Simulation summary

monoclinic HfO2 [P21/c], Cu on Hf's site, net spin 2 μB at charge -1 and 1 μB at charge -2, in a metastable form at charge -2
functional: DD-r2SCAN
remark: the spin is unsure; the host also self-traps holes; such values missed their lab check
E_em for hole capture at q = -2 (vertical, if radiative): 1.18 eV
optical ionization energy (vertical) for hole detrapping from charge -1: 3.19 eV

OSiO(ads) → SiO(ads) + O(ads) on the Mo(321) surface
functional: harmonic transition-state theory on RPBE//rev-vdW-DF2
log10 of the forward rate constant in s⁻¹ at 200 °C: 8.7
log10 of the forward rate constant in s⁻¹ at 300 °C: 9.5
log10 of the forward rate constant in s⁻¹ at 400 °C: 10.0
300 °C reverse rate constant per site at unit coverages, log10(k/s⁻¹): 2.0

a-InGaZnO4 obtained at a quenching rate of 270 K ps⁻¹, In atom (bonded to 4 O; 3.07 Å from the defect) at interstitial H (charge -1; as H on metal; nearest metals Zn at 1.7 Å, In at 1.9 Å, Ga at 2.9 Å, In at 3.1 Å and Ga at 3.5 Å)
functional: DFT (r2SCAN)
remark: not checked against measurements; a learned potential made the glass; usually not the lowest form at this charge; includes a lasting rearrangement of the glass; without the cell's charged background, about 0.2 eV higher per unit of positive charge; with the core hole its sign may differ
initial-state In 1s core-level shift (CLS) from the mean In binding energy in the defect-free film: -0.42 eV
initial-state chemical shift of the In 1s XPS binding energy from the same atom's defect-free value: -0.17 eV

Ba2MgIr4Ge4 [Cmcm], r2SCAN structure, axes b < a < c
functional: r2SCAN + spin-orbit coupling
mean Fermi velocity v_F: 2.45 ×10⁵ m/s

elemental silicon, substitutional carbon impurity adjacent to a substitutional arsenic impurity, spin state with total moment 1 μB for defect charge 0 and 0 μB for defect charge -1
functional: HSE06 + one-dimensional multiphonon theory
remark: the pair isn't bound at some charges; such values missed their lab check badly, and real capture can be far faster
σ_n(T = 300 K) for direct multiphonon capture of an electron at a defect of charge 0: 1.3e-14 cm²
σ_n(T = 150 K) for direct multiphonon capture of an electron at a defect of charge 0: 1.7e-14 cm²
σ_n(T = 450 K) for direct multiphonon capture of an electron at a defect of charge 0: 1.1e-14 cm²
electron capture coefficient C_n at room temperature by direct multiphonon capture, initial charge state 0: 2.8e-07 cm³/s
local Arrhenius activation energy of the electron-capture cross-section σ_n at about 300 K, trap charge 0 before capture: -0.01 eV

thermal ALD of Ru on Ru(0001) from Ru(CO)5, then H2O, doses: 10 Pa for 2 s then 100 Pa for 10 s, with 5 s purges
functional: a mean-field microkinetic model on optB88-vdW//rev-vdW-DF2 (worse than guessing on published processes)
remark: this model missed its lab check; the model has no sink for the precursor's carbon, so any that stays limits growth; unlimited, CVD-like growth from an endless supply of gas, with solid C favoured
net Ru loading per cycle at T = 200 °C: 5600 atoms/nm²
net Ru loading per cycle at T = 300 °C: 140000 atoms/nm²
net Ru loading per cycle at T = 400 °C: 130000 atoms/nm²

OSG (SiCOH) with one methyl group per Si atom (modeled as Si22C22O33H66), reaction Si-CH3 + H2O → Si-OH + CH4 of one molecule with one Si-CH3 bond, attack on Si bonded to 3 O and 1 C, cleaving one typical 1.84 Å bond to C that carries 3 H and 1 Si, at 111°, 111° and 111° to that bond
functional: r2SCAN+rVV10
remark: not checked against measurements; the glass is a bond-switching model
encounter complex energy relative to the infinitely separated molecule and glass: -0.58 eV

near-interface O vacancy in HfO2/SiO2/strained Si0.75Ge0.25(001) (in-plane lattice constant of Si), a-SiO2 region, distance d = 0.1 Å from interface 1, SiO2 on the top Si0.75Ge0.25(001) face
functional: hybrid DFT (HSE06)
remark: one site in one model; shallow levels aren't counted
charge state stable throughout the band gap of Si0.75Ge0.25: 0.00 e

the gas-phase dissociative electron attachment e⁻ + CuCp(N2) → Cu(N2) + Cp⁻
functional: ωB97M-V//ωB97X-D3(BJ)
remark: not checked against measurements; a ligand is only loosely held, with no true bond
thermochemical reaction threshold ΔE(0 K): 1.53 eV

splitting of a free NH3 molecule into neutral NH2 and H fragments
functional: ωB97M-V//ωB97X-D3(BJ)
remark: not checked against measurements
bond dissociation energy (BDE) at 0 K: 4.54 eV

In–Ta pair (neutral atoms, isolated), lowest state found, V(r)/(Z_1Z_2e²/4πε_0r)
functional: scalar-relativistic r2SCAN
remark: not checked against measurements
φ(r = 0.4 Å): 0.0618
φ(r = 0.45 Å): 0.0479
φ(r = 0.5 Å): 0.0377
φ(r = 0.6 Å): 0.0245
φ(r = 0.7 Å): 0.0163
φ(r = 0.8 Å): 0.0109

one H sitting in an O vacancy of amorphous In-Zn oxide having In:Zn = 1:3, mean across sites
functional: HSE06 + transition-state theory with r2SCAN prefactors
remark: a learned potential made the glass; not checked against measurements; in r2SCAN it would probably ionise first at some sites
log10 of the rate in Hz at 100 °C for the lowest-barrier hop that takes H off a metal and into a hydroxyl, charge +1: -2.2
log10 of the rate in Hz at 250 °C for the lowest-barrier hop that takes H off a metal and into a hydroxyl, charge +1: 2.1
log10 of the rate in Hz at 400 °C for the lowest-barrier hop that takes H off a metal and into a hydroxyl, charge +1: 4.6

bare AlN(10-10), surface Al atom (bonded to 3 N, and to N of the adsorbate; level with the adsorbate-free surface's top heavy atom; one of 3 alike) beside the adsorbed product of the step Hf(NMe2)4 → Hf(NMe2)3* + NMe2*, coverage 1.08 per nm²
functional: r2SCAN+rVV10
remark: the product may have lower forms
smallest bond length d(Al–N): 1.85 Å
largest bond length d(Al–N): 1.90 Å
Al–N(ads) bond length: 1.93 Å

iPrOH adsorbed on a free sheet of graphene, molecular adsorption, coverage 0.77 nm⁻²
functional: r2SCAN+rVV10
min. nonbonded d(O···C), O in adsorbate, C in surface: 3.25 Å

Mo in place of one Si atom 3.0 Å below the Si-terminated NiSi2(111) surface, Mo relaxes off the site
functional: RPBE on rescaled rev-vdW-DF2 geometries
remark: the same calculation in rev-vdW-DF2 missed its lab check on pure metals
reaction energy ΔE for host + Mo(s) → Mo-substituted host + Si(s): 0.77 eV
energy of the impurity at this site relative to the same kind of site 4.6 Å deep (negative means more stable here): 0.10 eV

the gas-phase reaction GeF3Cl → GeF3 + Cl
functional: a collision-limit estimate on ωB97M(2)//PBE0-D3(BJ)
remark: not checked against measurements
log10 of an upper bound on the high-pressure rate constant in s⁻¹ at 200 °C: -26.2
log10 of an upper bound on the high-pressure rate constant in s⁻¹ at 300 °C: -18.6
log10 of an upper bound on the high-pressure rate constant in s⁻¹ at 400 °C: -13.4

bare GaN(10-10), ordered monolayer of the thiol C8H18S (R-SH → RS* + H*, R = octyl, H* on a surface anion)
functional: r2SCAN+rVV10 on rev-vdW-DF2 geometries
remark: this kind of calculation missed its lab check
surface density that minimises the energy per adsorbed molecule (2.43, 3.04 and 4.06 compared): 3.04 molecules/nm²

HfCp(NMe2)3 adsorbed on bare Ir(111), molecular adsorption, coverage 0.98 nm⁻²
functional: vdW-DF2
d_min(Hf_ads-Ir_surf): 2.94 Å

amorphous SiO2 with 4.1 OH per nm², reaction O-H* + GaMe3 → O-GaMe2* + CH4 (GaMe3 = trimethylgallium), 1.45 nm² cell
functional: rev-vdW-DF2//r2SCAN+rVV10
remark: not checked against measurements; one patch of a glass that a learned potential made; the slab has a lower form
ΔE, separated reactants → adsorbed products: -1.67 eV
energy of the separated products relative to the separated reactants: -1.60 eV
ΔE_des (gaseous product): 0.07 eV

gaseous SiEt2Cl2, name: dichlorodiethylsilane
functional: PBE0-D3(BJ)//ωB97X-D3(BJ)
remark: not checked against measurements
first vertical ionization energy: 9.95 eV
first adiabatic ionization energy: 9.36 eV

L12 LuPd3, structure optimized with r2SCAN
functional: PBEsol + Boltzmann transport with a constant mean free path
remark: the same calculation in r2SCAN missed its lab check
ordinary Hall effect (OHE) coefficient at 295 K (weak field, negative for electrons): 2.96 ×10⁻¹⁰ m³/C

one copper atom on an unsupported 1T-phase HfSe2 monolayer with one selenium vacancy on the upper side, relaxed adsorption configuration, approached from below
functional: r2SCAN+rVV10
remark: the spin state depends on the k-mesh
atomic moment of copper by Hirshfeld analysis: 0.00 μ_B
total magnetic moment: 1 μ_B

the gas-phase reaction Zn(acac)2(SMe2) → Zn(acac)2 + Me2S, acac: acetylacetonato
functional: PBE0-D3(BJ)
remark: not checked against measurements
bond dissociation enthalpy at 298 K: 24.2 kJ mol⁻¹
reaction entropy at 298 K and 1 bar: 142 J/(mol K)

the gas-phase dissociation SnH2F2 → SnH2F + F
functional: ωB97M-V//ωB97X-D3(BJ)
remark: not checked against measurements
bond dissociation energy (BDE) at 0 K: 5.03 eV

gas-phase reaction AlH2(N(CH3)2) → AlH2 + N(CH3)2
functional: a collision-limit estimate on PBE0-D3(BJ) with Lindemann falloff
remark: not checked against measurements
log k upper limit (base 10, k in s⁻¹) at 300 °C and 100 Pa N2: -15.3

titanium monoaluminide [No. 123], free-standing 0.7 nm thick (110) film, indices of the four-atom cell, 5 atomic layers, both faces Al-terminated, 300 K, current along [1-10]
functional: RPBE on rescaled r2SCAN geometries
remark: not checked against measurements; functionals differ widely on its moments
conductance per unit width in the ballistic limit (Fermi energy shifted by -0.2 eV): 6.54 G₀/nm
conductance per unit width in the ballistic limit (Fermi energy shifted by -0.1 eV): 6.89 G₀/nm
conductance per unit width in the ballistic limit (Fermi energy shifted by +0.1 eV): 9.05 G₀/nm
conductance per unit width in the ballistic limit (Fermi energy shifted by +0.2 eV): 9.28 G₀/nm

non-crystalline Al2O3 with 7.2 surface OH groups per square nanometer, Mo(CO)6 adsorbed on a full inhibitor layer of hexanethiol (bound by HexSH + OH* → C6H13S* + H2O; 4.5 per nm²), less one molecule per cell,, slab cell with a surface area of 1.11 nm²
functional: rev-vdW-DF2//r2SCAN+rVV10
remark: not checked against measurements; one patch of a glass that a learned potential made; the slab has a lower form
E_ads of the molecule (negative = bound): -0.46 eV

the aqueous oxidation of the Ge-H bond of GeH(GeH3)2-H (a cluster model of germanium) by HO2⁻, 6 further explicit waters, etchant at 1 mol/L, one-step oxidation
functional: PBE0-D3(BJ)/SMD//B3LYP-D4
remark: this method missed its lab check
Gibbs energy change ΔG for forming the prereaction complex from the separated reactants at 25 °C: 20.8 kJ mol⁻¹
free-energy barrier from the separated reactants for formation of the Ge–O and H–O bonds with cleavage of the Ge–H and O–O bonds at 25 °C: 108.4 kJ mol⁻¹
ΔG_PC relative to isolated reactants (T = 25 °C): -333.3 kJ mol⁻¹

Pd [Fm-3m], O migration by the interstitial mechanism, under 1 bar of O2, as if the solution stayed dilute and no compound formed
functional: r2SCAN+rVV10 + harmonic transition-state theory on rescaled r2SCAN geometries and vibrations
remark: the same calculation in r2SCAN missed its lab check on diffusivities; run without spin, though r2SCAN would give the crystal moments
common logarithm of the permeability coefficient in atoms per metre per second at 100 °C: 0.6
common logarithm of the permeability coefficient in atoms per metre per second at 400 °C: 8.4
common logarithm of the permeability coefficient in atoms per metre per second at 800 °C: 12.0

Σ5 (310)[001] symmetric tilt coincidence-site-lattice boundary in CsCl-type NiAl with Ni occupying the Al site, antisite coverage of 1 atom per 0.78 nm²
functional: DFT (r2SCAN)
remark: not checked against measurements; the host has moments that may be an artifact
embrittling potency per antisite atom in the Rice-Wang model, in the sign convention negative = embrittler and positive = cohesion enhancer, antisite atom not moved from its as-cleaved site: 0.78 eV
change in the work of separation per area (antisite atom left where the cleavage finds it): 0.16 J/m²
free-surface segregation energy from a substitutional site in bulk NiAl (negative if bound) (antisite atom left where the cleavage finds it): 0.18 eV

TiN(100) (clean surface), bis(ethylcyclopentadienyl)ruthenium adsorbed on a full inhibitor layer of butanethiol (bound by BuSH → C4H9S* + ½ H2; 5.6 per nm²), less one molecule per cell,, slab cell with a surface area of 1.78 nm²
functional: optB88-vdW//r2SCAN+rVV10
remark: not checked against measurements; the reference layer relaxed to a lower form
E_ads of the molecule (negative = bound): -0.84 eV

iPr-amd adsorbed on Cu(111), iPr-amd: N,N'-diisopropylacetamidinate
functional: rev-vdW-DF2
Bader charge on the adsorbate (net): -0.44 e
ΔWF on adsorption, 1.41 nm² per adsorbate: -0.89 eV
wavenumber of the stiffest harmonic adsorbate mode: 3113 1/cm